{"compound": "amorphous In-Ga oxide (In:Ga = 1:5)", "system": "O atom (bonded to 2 In and 2 Ga; 3.48 Å from the defect) at interstitial H (charge -1; as a hydroxyl; nearest metals Ga at 2.2 Å, Ga at 2.3 Å, Ga at 2.3 Å, Ga at 2.6 Å and Ga at 2.7 Å)", "method": "r²SCAN", "remark": "not checked against measurements; a learned potential made the glass; metals trap two of the electrons, and in HSE06 such forms are almost never as stable as charge +1; includes a lasting rearrangement of the glass; without the cell's charged background, about 0.2 eV higher per unit of positive charge; with the core hole its sign may differ", "initial-state O 1s binding-energy shift (relative to its element's mean in the defect-free film) [eV]": 0.33, "initial-state O 1s binding-energy shift (relative to the same atom without the defect) [eV]": 0.52}
{"compound": "amorphous gallium-zinc oxide (5:1 Ga:Zn)", "system": "O atom (bonded to 3 Ga; 3.30 Å from the defect) at an O vacancy (charge 0; the missing O was bonded to 3 Ga and 1 Zn; nearest metals Ga at 1.4 Å, Ga at 1.8 Å, Zn at 2.6 Å, Ga at 2.8 Å and Ga at 3.5 Å)", "method": "r²SCAN", "remark": "not checked against measurements; a learned potential made the glass; includes a lasting rearrangement of the glass; with the core hole its sign may differ", "initial-state O 1s binding-energy shift (relative to its element's mean in the defect-free film) [eV]": -0.12, "initial-state O 1s binding-energy shift (relative to the same atom without the defect) [eV]": -0.31}
{"compound": "amorphous oxide with a metal composition of In:Ga:Zn = 1:2:1", "system": "O atom (bonded to 2 In and 1 Ga; 3.41 Å from the defect) at an O vacancy holding two H (charge +2; as one H on metal and a hydroxyl; the missing O was bonded to 2 In, 1 Ga and 1 Zn; nearest metals Zn at 2.0 Å, In at 2.2 Å, In at 2.3 Å, Ga at 2.5 Å and In at 3.4 Å)", "method": "r²SCAN", "remark": "not checked against measurements; a learned potential made the glass; without the cell's charged background, about 0.2 eV higher per unit of positive charge; with the core hole its sign may differ", "initial-state O 1s binding-energy shift (relative to its element's mean in the defect-free film) [eV]": 0.12, "initial-state O 1s binding-energy shift (relative to the same atom without the defect) [eV]": 0.22}
{"compound": "amorphous indium-zinc oxide (2:1 In:Zn)", "system": "O atom (bonded to 4 In; 3.12 Å from the defect) at an O vacancy (charge 0; the missing O was bonded to 3 In and 1 Zn; nearest metals In at 1.2 Å, In at 2.2 Å, In at 2.4 Å, Zn at 2.6 Å and In at 3.6 Å)", "method": "r²SCAN", "remark": "not checked against measurements; a learned potential made the glass; it may ionize in a larger cell; with the core hole its sign may differ", "initial-state O 1s binding-energy shift (relative to its element's mean in the defect-free film) [eV]": -0.14, "initial-state O 1s binding-energy shift (relative to the same atom without the defect) [eV]": 0.08}
{"compound": "amorphous indium-zinc oxide (1:3 In:Zn)", "system": "O atom (bonded to 3 In and 1 Zn; 3.62 Å from the defect) at an O vacancy (charge 0; the missing O was bonded to 3 In and 1 Zn; nearest metals In at 1.8 Å, In at 2.0 Å, Zn at 2.5 Å, In at 2.7 Å and In at 3.5 Å)", "method": "r²SCAN", "remark": "not checked against measurements; a learned potential made the glass; it may ionize in a larger cell; with the core hole its sign may differ", "initial-state O 1s binding-energy shift (relative to its element's mean in the defect-free film) [eV]": -0.03, "initial-state O 1s binding-energy shift (relative to the same atom without the defect) [eV]": -0.12}
{"compound": "glassy Ga2O3", "system": "O atom (bonded to 4 Ga; to 3 Ga without the defect; 2.60 Å from the defect) at an O vacancy holding two H (charge +2; as one H on metal and a hydroxyl; the missing O was bonded to 3 Ga; nearest metals Ga at 1.8 Å, Ga at 1.8 Å, Ga at 2.3 Å, Ga at 2.9 Å and Ga at 3.3 Å)", "method": "r²SCAN", "remark": "not checked against measurements; a learned potential made the glass; without the cell's charged background, about 0.2 eV higher per unit of positive charge; with the core hole its sign may differ", "initial-state O 1s binding-energy shift (relative to its element's mean in the defect-free film) [eV]": 0.62, "initial-state O 1s binding-energy shift (relative to the same atom without the defect) [eV]": 0.75}
{"compound": "amorphous Ga-Zn oxide (Ga:Zn = 1:2)", "system": "O atom (neighbours Zn at 1.94 Å (which has 4 O), Ga at 1.95 Å (5 O), Zn at 2.00 Å (5 O), Zn at 2.06 Å (5 O)), defect-free, quenched sample 3", "method": "r²SCAN", "remark": "not checked against measurements; a learned potential made the glass", "initial-state O 1s binding-energy shift (relative to its element's mean in the defect-free film) [eV]": -0.37}
{"compound": "amorphous indium-zinc oxide (1:2 In:Zn)", "system": "O atom (bonded to 3 In and 1 Zn; 2.95 Å from the defect) at interstitial H (charge -1; as a hydroxyl; nearest metals In at 2.5 Å, In at 2.6 Å, In at 2.8 Å, In at 2.9 Å and In at 3.3 Å)", "method": "r²SCAN", "remark": "not checked against measurements; a learned potential made the glass; metals trap two of the electrons, and in HSE06 such forms are almost never as stable as charge +1; includes a lasting rearrangement of the glass; without the cell's charged background, about 0.2 eV higher per unit of positive charge; with the core hole its sign may differ", "initial-state O 1s binding-energy shift (relative to its element's mean in the defect-free film) [eV]": 0.04, "initial-state O 1s binding-energy shift (relative to the same atom without the defect) [eV]": 0.04}
{"compound": "amorphous oxide with a metal composition of In:Ga:Zn = 4:2:3", "system": "O vacancy holding two H (charge 0)", "method": "r²SCAN", "remark": "not checked against measurements; a learned potential made the glass; with the core hole its sign may differ", "initial-state O 1s binding-energy shift (averaged over the O within 4 Å of the defect, relative to the same atoms without it, mean over 6 sites) [eV]": 0.00, "initial-state O 1s binding-energy shift (averaged over the O within 4 Å of the defect, relative to the same atoms without it, lowest of 6 sites) [eV]": -0.15, "initial-state O 1s binding-energy shift (averaged over the O within 4 Å of the defect, relative to the same atoms without it, highest of 6 sites) [eV]": 0.08, "scatter (1σ) of the initial-state O 1s binding-energy shift (among 6 sites, each averaged over the O within 4 Å of the defect, relative to the same atoms without it) [eV]": 0.09}
{"compound": "amorphous oxide with a metal composition of In:Ga:Zn = 1:4:1", "system": "O atom (bonded to 3 Ga; 2.94 Å from the defect) at an O vacancy (charge 0; the missing O was bonded to 3 Ga; nearest metals Ga at 2.2 Å, Ga at 2.3 Å, Ga at 2.3 Å, Zn at 2.8 Å and Ga at 3.1 Å)", "method": "r²SCAN", "remark": "not checked against measurements; a learned potential made the glass; includes a lasting rearrangement of the glass; with the core hole its sign may differ", "initial-state O 1s binding-energy shift (relative to its element's mean in the defect-free film) [eV]": 0.11, "initial-state O 1s binding-energy shift (relative to the same atom without the defect) [eV]": -0.02}
{"compound": "amorphous oxide with a metal composition of In:Ga:Zn = 10:1:1", "system": "O vacancy holding one H (charge +1)", "method": "r²SCAN", "remark": "not checked against measurements; a learned potential made the glass; without the cell's charged background, about 0.2 eV higher per unit of positive charge; with the core hole its sign may differ; some sites aren't minima in HSE06", "initial-state O 1s binding-energy shift (averaged over the O within 4 Å of the defect, relative to the same atoms without it, mean over 21 sites) [eV]": 0.11, "initial-state O 1s binding-energy shift (averaged over the O within 4 Å of the defect, relative to the same atoms without it, lowest of 21 sites) [eV]": -0.05, "initial-state O 1s binding-energy shift (averaged over the O within 4 Å of the defect, relative to the same atoms without it, highest of 21 sites) [eV]": 0.19}
{"compound": "InGaZnO4 in a low-density amorphous state at 5.24 g/cm³", "system": "O atom (bonded to 2 Ga and 2 Zn; 3.84 Å from the defect) at an O vacancy with one H 2.6 Å away (charge -1; as H on metal; the missing O was bonded to 2 In and 2 Zn; the metals nearest to the vacant site are In at 1.6 Å, In at 2.0 Å, Zn at 2.2 Å, Zn at 2.3 Å and Ga at 3.4 Å)", "method": "r²SCAN", "remark": "not checked against measurements; a learned potential made the glass; metals trap two of the electrons, and in HSE06 such forms are almost never as stable as charge +1; without the cell's charged background, about 0.2 eV higher per unit of positive charge; with the core hole its sign may differ", "initial-state O 1s binding-energy shift (relative to its element's mean in the defect-free film) [eV]": 0.31, "initial-state O 1s binding-energy shift (relative to the same atom without the defect) [eV]": -0.39}
{"compound": "amorphous oxide with a metal composition of In:Ga:Zn = 2:3:1", "system": "O atom (bonded to 1 In, 2 Ga and 1 Zn; 3.43 Å from the defect) at an O vacancy (charge 0; the missing O was bonded to 2 In and 2 Ga; nearest metals Ga at 1.6 Å, In at 2.0 Å, In at 2.2 Å, Ga at 2.2 Å and Zn at 3.5 Å)", "method": "r²SCAN", "remark": "not checked against measurements; a learned potential made the glass; with the core hole its sign may differ", "initial-state O 1s binding-energy shift (relative to its element's mean in the defect-free film) [eV]": 0.23, "initial-state O 1s binding-energy shift (relative to the same atom without the defect) [eV]": -0.05}
{"compound": "amorphous In-Zn oxide (In:Zn = 5:1)", "system": "O atom (of a hydroxyl; neighbours In at 2.11 Å (which has 6 O), In at 2.25 Å (5 O), In at 2.26 Å (6 O); H at 0.982 Å; 0.98 Å from the defect) at interstitial H (charge -1; as a hydroxyl; nearest metals Zn at 2.2 Å, In at 2.3 Å, In at 2.6 Å, In at 2.8 Å and In at 3.4 Å)", "method": "r²SCAN", "remark": "not checked against measurements; a learned potential made the glass; it may ionize in a larger cell; metals trap two of the electrons, and in HSE06 such forms are almost never as stable as charge +1; without the cell's charged background, about 0.2 eV higher per unit of positive charge; with the core hole its sign may differ", "initial-state O 1s binding-energy shift (relative to its element's mean in the defect-free film) [eV]": 0.65, "initial-state O 1s binding-energy shift (relative to the same atom without the defect) [eV]": 0.40}
{"compound": "amorphous oxide with a metal composition of In:Ga:Zn = 5:1:6", "system": "O atom (bonded to 3 In and 1 Zn; 3.26 Å from the defect) at an O vacancy (charge 0; the missing O was bonded to 3 In and 1 Zn; nearest metals Zn at 1.6 Å, In at 2.1 Å, In at 2.3 Å, In at 2.8 Å and In at 2.9 Å)", "method": "r²SCAN", "remark": "not checked against measurements; a learned potential made the glass; with the core hole its sign may differ", "initial-state O 1s binding-energy shift (relative to its element's mean in the defect-free film) [eV]": 0.45, "initial-state O 1s binding-energy shift (relative to the same atom without the defect) [eV]": -0.01}
{"compound": "amorphous In-Ga-Zn oxide (In:Ga:Zn = 2:1:3)", "system": "O atom (bonded to 2 In and 2 Zn; 2.72 Å from the defect) at an O vacancy (charge +2; the missing O was bonded to 2 In and 2 Zn; nearest metals Zn at 2.1 Å, In at 2.3 Å, In at 2.3 Å, Zn at 2.4 Å and Zn at 3.5 Å)", "method": "r²SCAN", "remark": "not checked against measurements; a learned potential made the glass; without the cell's charged background, about 0.2 eV higher per unit of positive charge; with the core hole its sign may differ", "initial-state O 1s binding-energy shift (relative to its element's mean in the defect-free film) [eV]": -0.06, "initial-state O 1s binding-energy shift (relative to the same atom without the defect) [eV]": 0.19}
{"compound": "amorphous oxide with a metal composition of In:Ga:Zn = 1:1:2", "system": "O atom (bonded to 3 In; 2.72 Å from the defect) at interstitial H (charge -1; as H on metal; nearest metals Zn at 1.7 Å, Zn at 1.8 Å, Zn at 2.8 Å, Zn at 3.0 Å and In at 3.0 Å)", "method": "r²SCAN", "remark": "not checked against measurements; a learned potential made the glass; usually not the lowest form at this charge; without the cell's charged background, about 0.2 eV higher per unit of positive charge; with the core hole its sign may differ", "initial-state O 1s binding-energy shift (relative to its element's mean in the defect-free film) [eV]": -0.21, "initial-state O 1s binding-energy shift (relative to the same atom without the defect) [eV]": -0.10}
{"compound": "amorphous oxide with a metal composition of In:Ga:Zn = 1:3:6", "system": "O atom (bonded to 1 In and 2 Zn; 2.92 Å from the defect) at an O vacancy with one H 2.4 Å away (charge -1; as H on metal; the missing O was bonded to 2 In, 1 Ga and 1 Zn; the metals nearest to the vacant site are In at 1.7 Å, Ga at 1.9 Å, Zn at 2.3 Å, In at 2.6 Å and Zn at 3.4 Å)", "method": "r²SCAN", "remark": "not checked against measurements; a learned potential made the glass; it may ionize in a larger cell; metals trap two of the electrons, and in HSE06 such forms are almost never as stable as charge +1; without the cell's charged background, about 0.2 eV higher per unit of positive charge; with the core hole its sign may differ", "initial-state O 1s binding-energy shift (relative to its element's mean in the defect-free film) [eV]": -0.48, "initial-state O 1s binding-energy shift (relative to the same atom without the defect) [eV]": 0.13}
{"compound": "amorphous gallium-zinc oxide (1:5 Ga:Zn)", "system": "O atom (bonded to 2 Ga and 1 Zn; to 2 Ga and 2 Zn without the defect; 2.78 Å from the defect) at an O vacancy (charge +2; the missing O was bonded to 2 Ga and 1 Zn; nearest metals Zn at 2.3 Å, Ga at 2.9 Å, Ga at 2.9 Å, Zn at 3.0 Å and Zn at 3.2 Å)", "method": "r²SCAN", "remark": "not checked against measurements; a learned potential made the glass; includes a lasting rearrangement of the glass; without the cell's charged background, about 0.2 eV higher per unit of positive charge; with the core hole its sign may differ", "initial-state O 1s binding-energy shift (relative to its element's mean in the defect-free film) [eV]": 0.52, "initial-state O 1s binding-energy shift (relative to the same atom without the defect) [eV]": 0.05}
{"compound": "amorphous oxide with a metal composition of In:Ga:Zn = 1:3:2", "system": "O atom (bonded to 1 In, 1 Ga and 2 Zn; 3.50 Å from the defect) at an O vacancy with one H 3.9 Å away (charge -1; as H on metal; the missing O was bonded to 1 Ga and 3 Zn; the metals nearest to the vacant site are Ga at 1.6 Å, Zn at 1.6 Å, Ga at 2.0 Å, Ga at 3.2 Å and Ga at 3.3 Å)", "method": "r²SCAN", "remark": "not checked against measurements; a learned potential made the glass; it may ionize in a larger cell; metals trap two of the electrons, and in HSE06 such forms are almost never as stable as charge +1; without the cell's charged background, about 0.2 eV higher per unit of positive charge; with the core hole its sign may differ", "initial-state O 1s binding-energy shift (relative to its element's mean in the defect-free film) [eV]": -0.19, "initial-state O 1s binding-energy shift (relative to the same atom without the defect) [eV]": -0.11}
{"compound": "amorphous In-Ga-Zn oxide (In:Ga:Zn = 4:1:1)", "system": "O atom (bonded to 4 In; 3.83 Å from the defect) at interstitial H (charge -1; as H on metal; nearest metals In at 1.8 Å, Zn at 2.0 Å, In at 2.6 Å, Ga at 3.0 Å and Ga at 3.2 Å)", "method": "r²SCAN", "remark": "not checked against measurements; a learned potential made the glass; usually not the lowest form at this charge; without the cell's charged background, about 0.2 eV higher per unit of positive charge; with the core hole its sign may differ", "initial-state O 1s binding-energy shift (relative to its element's mean in the defect-free film) [eV]": -0.06, "initial-state O 1s binding-energy shift (relative to the same atom without the defect) [eV]": 0.10}
{"compound": "amorphous oxide with a metal composition of In:Ga:Zn = 3:1:1", "system": "O atom (bonded to 4 In; 3.13 Å from the defect) at an O vacancy with one H 2.7 Å away (charge -1; as H on metal; the missing O was bonded to 2 In and 1 Ga; the metals nearest to the vacant site are In at 1.5 Å, Ga at 1.7 Å, In at 2.9 Å, Zn at 3.2 Å and In at 3.3 Å)", "method": "r²SCAN", "remark": "not checked against measurements; a learned potential made the glass; metals trap two of the electrons, and in HSE06 such forms are almost never as stable as charge +1; includes a lasting rearrangement of the glass; without the cell's charged background, about 0.2 eV higher per unit of positive charge; with the core hole its sign may differ", "initial-state O 1s binding-energy shift (relative to its element's mean in the defect-free film) [eV]": 0.67, "initial-state O 1s binding-energy shift (relative to the same atom without the defect) [eV]": -0.03}
{"compound": "amorphous indium-gallium oxide (2:1 In:Ga)", "system": "O atom (bonded to 2 In and 1 Ga; 3.09 Å from the defect) at interstitial H (charge -1; as H on metal; nearest metals In at 1.8 Å, In at 2.0 Å, In at 3.0 Å, In at 3.4 Å and Ga at 3.5 Å)", "method": "r²SCAN", "remark": "not checked against measurements; a learned potential made the glass; usually not the lowest form at this charge; includes a lasting rearrangement of the glass; without the cell's charged background, about 0.2 eV higher per unit of positive charge; with the core hole its sign may differ", "initial-state O 1s binding-energy shift (relative to its element's mean in the defect-free film) [eV]": -0.10, "initial-state O 1s binding-energy shift (relative to the same atom without the defect) [eV]": 0.31}
{"compound": "amorphous In-Ga-Zn oxide (In:Ga:Zn = 3:2:1)", "system": "O atom (bonded to 3 In and 1 Zn; 2.90 Å from the defect) at an O vacancy holding one H (charge -1; as H on metal; the missing O was bonded to 2 In and 1 Ga; nearest metals Ga at 1.9 Å, In at 2.3 Å, In at 2.3 Å, In at 3.3 Å and In at 3.5 Å)", "method": "r²SCAN", "remark": "not checked against measurements; a learned potential made the glass; it may ionize in a larger cell; metals trap two of the electrons, and in HSE06 such forms are almost never as stable as charge +1; without the cell's charged background, about 0.2 eV higher per unit of positive charge; with the core hole its sign may differ", "initial-state O 1s binding-energy shift (relative to its element's mean in the defect-free film) [eV]": -0.33, "initial-state O 1s binding-energy shift (relative to the same atom without the defect) [eV]": 0.10}